Simulation summary

The reaction O-H* + BCl3 → O-BCl2* + HCl on amorphous Si2N2O with 1.7 NH2, 3.4 OH and 3.4 NH per nm² (1.18 nm² cell, gas at 10 Pa) was studied in transition-state theory on ωB97M-V//r2SCAN+rVV10 (remark: r2SCAN+rVV10 missed its lab check on sticking probabilities; a lower path may exist; a proton moves first, over the path's highest saddle; includes a surface proton's move; its edge-sharing tetrahedra may be unusually reactive; one patch of a glass that a learned potential made; the slab has a lower form), where its Arrhenius Ea of the reaction from the adsorbed state at 250 °C equals 0.26 eV and its decadic logarithm of the rate coefficient in s⁻¹ for reaction out of the adsorbed state at 250 °C equals 10.8. The reaction Si-H + H2 → Si-H + H2 of one molecule with one Si-H bond in a-SiN:H with 20 at.% H (Si44N62H26 model) (at one 1.49 Å bond picked for a low transition state, with the attacked Si bonded to 1 H and 3 N, and the leaving H to 1 Si) was studied in r2SCAN+rVV10 (remark: this method missed its lab check on reaction energies; the glass is a bond-switching model; an exchange, so it measures only a rearrangement of the glass), where its Gibbs free energy of reaction at 25 °C with the byproduct released to the gas phase and each gas at 1 bar equals 0.00 eV, its Gibbs free energy of reaction at 400 °C with the byproduct released to the gas phase and each gas at 1 bar equals 0.00 eV and its Gibbs free energy of reaction at 900 °C with the byproduct released to the gas phase and each gas at 1 bar equals 0.00 eV. Within rev-vdW-DF2, Mo(CH2CHCHCH2)(CH2CHCCH2)* dissociation into Mo(CH2CHCHCH2)* and CH2CHCCH2* on Mo(110) (remark: this method puts whole depositions too far uphill) is found to have a ΔE_rxn (species adsorbed separately) of -0.36 eV. The etch step (*Si)2SiF2 + H(g) → (*Si)SiHF2 + *Si• (H• breaking the Si-Si back bond; once the site has reacted with 1 F2) on (2×1) Si(100) with F on every dimer atom, one each (1.18 nm² cell) was studied in r2SCAN+rVV10 (remark: not checked against measurements; its electronic state is in doubt), where its reaction energy relative to the separated reactants, at the most favorable site found equals -1.37 eV. Within transition-state theory on r2SCAN+rVV10, the reaction Zr-O + NH3 → Zr-NH2 + H-O of one molecule with one Zr-O bond in ZrO2 in non-crystalline form (at one 2.03 Å bond picked for a low transition state, with the attacked Zr bonded to 7 O, and the leaving O to 3 Zr at angles of 106° and 110° to the bond) (remark: not checked against measurements; a learned potential made the glass; other bonds change too; may be several orders of magnitude too high; the search is unsure in glasses with a metal; the attacked bond doesn't fully break; no tunnelling or back reaction) is found to have a log10 per-bond rate (s⁻¹, equilibrated with 1 bar of gas, 25 °C) of 1.3. Within DD-r2SCAN, substitutional boron (BGe) in Ge (in its lowest form at each charge) is found to have a principal value of the isotropic elastic dipole tensor, P, for q = -1 and EF = E_VBM (positive = expansive) of -10.2 eV. the unimolecular decomposition of isolated Sb(SH)⁻ to SH⁻ and atomic Sb was studied in ωB97M-V//ωB97X-D3(BJ) (remark: not checked against measurements), where its dissociation energy (T = 0 K) equals 1.58 eV. a Si dangling bond (backed by three Si) near the interface of HfO2 on Si(001) (0.6 Å into the Si from interface 1, the upper (001) face of Si against HfO2, total charge +1, reaction: Si-H + H in a bond of the channel → bare Si + H2) was studied in hybrid DFT (HSE06) (remark: one path at one site in one model; this method missed its lab check), where its forward activation energy equals 2.49 eV, its reverse activation energy equals 1.84 eV and its ΔE = E_final − E_initial equals 0.65 eV. one Fe atom on free-standing monolayer 1H-WSe2 with two neighbouring Se vacancies in the upper face was studied in r2SCAN+rVV10 (remark: this method missed its lab check), where its binding energy at the most stable site, relative to the free atom (positive = bound) equals 4.00 eV, its saddle-point energy for permeation relative to the free atom equals -1.05 eV, its lowest-energy-site energy with respect to bulk iron equals 0.89 eV, its energy at the through-sheet saddle point with respect to bulk iron equals 3.84 eV, its relative energy of the deepest site (zero: adatom on pristine sheet) equals -2.71 eV and its saddle-point energy for permeation through the sheet, relative to an adatom on the pristine sheet equals 0.24 eV. The reaction O-H* + MoO2Cl2 → O-MoO2Cl* + HCl (first ligand exchange) on GaN(0001), with OH on three in four of the top Ga atoms and H2O on the rest (1.05 nm² cell) was studied in HSE06-D3(BJ)//r2SCAN+rVV10 (remark: not checked against measurements; the polar slab has an unscreened field), where its energy change from the separated reactants to the separated products, at the energetically preferred site found equals -1.01 eV. A magnesium–vacancy defect pair (MgAl–VO) in sapphire (Al2O3) (charge 0, spin 1/2, about C1 symmetry, nucleus: Al with 5 O at 1.80 to 1.96 Å, 2.91 Å from the atom with the most spin) was studied in PBEsol on HSE06 geometries (remark: the isotropic part lacks core polarization), where its a_iso(²⁷Al) equals 64.0 MHz and its ²⁷Al anisotropic hyperfine constant b (A∥ = a + 2b) equals 8.07 MHz. an adlayer of NO on Si-terminated ZrSi2(021) (axes c < a < b) (0.92 nm² cell) was studied in RPBE//rev-vdW-DF2 (remark: not checked against measurements; the surface itself rearranges), where its mean adsorption energy per adsorbate at 1.1 per nm² (negative values mean binding) equals -1.94 eV, its mean adsorption energy per adsorbate at 8.7 per nm² (negative values mean binding) equals -1.58 eV and its mean adsorption energy per adsorbate at 9.8 per nm² (negative values mean binding) equals -1.48 eV. An O atom (bonded to 4 Zn; 3.21 Å from the defect) at interstitial H (charge -1; as a hydroxyl; nearest metals Zn at 2.5 Å, Zn at 2.5 Å, Zn at 2.6 Å, Zn at 2.6 Å and Zn at 3.1 Å) in Ga-Zn-O in the amorphous phase (Ga:Zn at. ratio 1:5) was studied in HSE06 on r2SCAN geometries (remark: such values missed their lab check; a learned potential made the glass; metals trap two of the electrons, and in HSE06 such forms are almost never as stable as charge +1; includes a lasting rearrangement of the glass), where its ¹⁷O quadrupole coupling constant (C_Q) equals 2.67 MHz. Within ωB97X-D3(BJ), gaseous IrF⁺ (quartet, cation of: iridium monofluoride) is found to have an iridium–fluorine distance of 1.811 angstrom. an isolated neutral C–N atom pair (lowest electronic state found, positive if the N end is positive) was studied in scalar-relativistic r2SCAN, where its electric dipole moment at an internuclear distance of 0.6 Å equals -1.17 D, its electric dipole moment at an internuclear distance of 0.7 Å equals -2.29 D, its electric dipole moment at an internuclear distance of 0.8 Å equals -2.25 D, its electric dipole moment at an internuclear distance of 0.9 Å equals -2.04 D and its electric dipole moment at an internuclear distance of 1 Å equals -1.79 D. the aqueous conversion of [In(C4H3O4)(OH)(H2O)4]⁺ (octahedral, singlet, ligand bound by 1 carboxyl O, protonated at carboxyl O) to [In(C4H3O4)(OH)(H2O)5]⁺ (pentagonal bipyramidal, singlet, ligand bound by 1 carboxyl O, protonated at carboxyl O) (balanced by liquid water; ligand, in any protonation state: maleate) was studied in LC-ωPBE-D3(BJ)/SMD//B3LYP-D4 with no outer waters (remark: not checked against measurements), where its standard-state Gibbs free energy change (25 °C) equals 20.0 kJ mol⁻¹. The reaction N-SiH2I* + NH2 → N-SiHI* + NH3 (hydrogen abstraction by a radical; following N-H* + SiH2I2 → N-SiH2I* + HI; the grafted Si is bonded to one NH of the surface) on β-Si3N4(0001) with 6.0 NH2 and 6.0 NH per nm² (1.50 nm² cell) was studied in r2SCAN+rVV10 (remark: no other adsorption site was searched), where its zero-point energy correction to the adsorption energy before reaction equals 0.04 eV. The etch step (*O)SiF3 + H(g) → *O• + SiHF3(g) (H• breaking the last Si-O back bond, from the Si side; once the site has reacted with 2 HF) on SiO2(101) (α-cristobalite) with 4.9 F nm⁻² (1.63 nm² cell) was studied in HSE06-D3(BJ)//r2SCAN+rVV10 with a ωB97M-V cluster correction (remark: not checked against measurements), where its initial-state adsorption energy E_ads (negative values indicate binding) equals 0.04 eV, its reaction energy from the separated reactants to the separated products equals 2.11 eV, its energy of reaction from the isolated reactants to the adsorbed products, without desorption equals 1.72 eV and its ΔE_des of the gaseous product equals 0.39 eV. a near-interface oxygen vacancy at Al2O3/4H-SiC(0001) (0.5 Å into the amorphous Al2O3 from interface 2, the C face, (000-1), of 4H-SiC against Al2O3, at a site bonded to 1 Al + 1 C) was studied in DFT (r2SCAN) (remark: one site in one model; shallow levels aren't counted), where its favored charge state with the Fermi energy at the 4H-SiC VBM equals 0.00 e and its q(EF = EC), 4H-SiC equals -2 e. Within hybrid DFT (HSE06), (Li, Ta)-codoped w-AlN with Li on 8.33% and Ta on 8.33% of cation sites (stress-free, one quasi-random Al40Li4Ta4N48 cell) (remark: this method missed its lab check) is found to have a calculated band-gap energy (counting any defect levels) of 1.98 eV. the aqueous reaction HF + SiH4 → SiH3F + H2 (undissociated molecules at 1 mol/L in pure water, no explicit solvent) was studied in r2SCAN-D4/SMD//B3LYP-D4 (remark: checked against only a few measurements; the continuum hydrates HF too weakly), where its G(products) − G(reactants) at 25 °C equals -92.1 kJ mol⁻¹. Within optB88-vdW//rev-vdW-DF2, Co(iPr-amd) adsorbed on Al/Co-terminated CoAl(110) (iPr-amd: N,N'-diisopropylacetamidinate) (remark: the same calculation in rev-vdW-DF2 missed its lab check; the program warned about an electronic state) is found to have a formation energy relative to Co(s), CH4(g), NH3(g) and H2(g) of 5.86 eV. Within r2SCAN-D4/SMD//B3LYP-D4, the aqueous cleavage of the Si-Br bond of Si(SiH3)3-Br (a cluster model of silicon after a halogen's etch) by F⁻ (3 further explicit waters, etchant at 1 mol/L, associative path) (remark: this method missed its lab check; no saddle was found, so a constrained structure stands in for it; in ωB97M-V/SMD it lies below a neighboring minimum, so is no barrier from that side) is found to have a relative Gibbs energy of TS1 (Si-F formation, 25 °C, separated reactants taken as zero) of 36.3 kJ mol⁻¹. Bis(tert-butylimido)bis(dimethylamido)molybdenum adsorbed on a full inhibitor layer of butanethiol (bound by BuSH → C4H9S* + ½ H2; 5.6 per nm²), less one molecule per cell, on bare TiN(100) (1.78 nm² cell) was studied in rev-vdW-DF2//r2SCAN+rVV10 (remark: not checked against measurements; its electronic state is in doubt; the reference layer relaxed to a lower form), where its adsorption energy for molecular (undissociated) adsorption, negative if favorable equals -0.63 eV. the first-order saddle point on the gas-phase protolysis pathway from Rh(CH2CHCH2)3 + HCl to Rh(CH2CHCH2)2Cl + CH3CHCH2 (singlet path) was studied in ωB97X-D3(BJ), where its forming H–C bond length equals 1.39 angstrom and its Mayer bond order (MBO) of the H–C bond being formed equals 0.40. A Ga atom (bonded to 4 O at 1.83 to 1.93 Å) in amorphous InGaZnO4 of low density (5.53 g/cm³) (defect-free, quenched sample 3) was studied in DFT (r2SCAN) (remark: such values missed their lab check; a learned potential made the glass; the sign means little, as η is near 1), where its ⁷¹Ga NMR quadrupolar coupling parameter C_Q equals -15.7 MHz and its electric-field-gradient (EFG) asymmetry η equals 0.98. Within DLPNO-CCSD(T)/CBS//B3LYP-D4 plus ωB97M-V/SMD solvation, the aqueous cleavage of the Si-O bond of Si(OH)3-OC2H5 (a cluster model of deposited SiO2) by F⁻ (3 further explicit waters, etchant at 1 mol/L, associative path) (remark: this method missed its lab check; the change with temperature is unreliable) is found to have a log10 of the reaction rate per bond in 1/s from the Eyring equation at 80 °C with 1 M etchant of -0.6. The reaction Hf(C2H5)2* + F* + Zn(C2H5)2(g) → Hf(C2H5)3* + ZnF(C2H5)(g) at a top Hf atom (originally bonded to 6 F) on amorphous HfF4 (a-HfF4) (1.39 nm² cell) was studied in HSE06-D3(BJ)//r2SCAN+rVV10 (remark: not checked against measurements; one site of one small amorphous model), where its energy change on ligand uptake equals 1.69 eV. Mg-substituted wurtzite ZnO (33.3% cation-site substitution) ((0001) film at +3% biaxial strain, one quasi-random Zn32Mg16O48 cell) was studied in DFT (PBEsol) (remark: not checked against measurements), where its piezoelectrically stiffened longitudinal sound velocity along the c axis equals 5.96 km/s. Within PBE0-D3(BJ)//ωB97X-D3(BJ), the gas-phase dissociative electron attachment e⁻ + ZrCp(OH)2 → ZrCp(OH) + OH⁻ (remark: not checked against measurements) is found to have a thermochemical threshold at 0 K of 3.70 eV. MgCp2 adsorbed on bare anatase TiO2(101) (coverage 0.86 per nm², intact) was studied in r2SCAN+rVV10 (remark: partly dissociated, with a bond stretched by over 18%), where its shortest interfacial C-Ti bond, adsorbate C to substrate Ti equals 2.38 angstrom, its shortest interfacial Mg-O bond, adsorbate Mg to substrate O equals 1.98 angstrom, its largest Mg-C bond length change upon adsorption equals 0.999 angstrom and its largest-magnitude change in C-C bond length on adsorption (signed) equals -0.030 angstrom. gaseous MeCN (name: acetonitrile) was studied in CCSD(T)//ωB97X-D3(BJ), where its vertical ionization potential equals 12.59 eV and its ionization energy (adiabatic) equals 12.14 eV.